Calculated properties

- oxygen-deficient Bi-doped rutile TiO<sub>2</sub> (2 Ti-site Bi and 1 O vacancy in 8 f.u.), most stable configuration found, cell and ions fully relaxed, Cm symmetry, ideal rutile axes (a ≤ b): r2SCAN+rVV10 (remark: not checked against measurements) unit cell parameter a 4.808 Å, b lattice parameter 4.808 Å, cell parameter along the c axis 3.056 Å, V/f.u. 35.18 Å³, greatest deviation of any interaxial angle from 90° 4.8 deg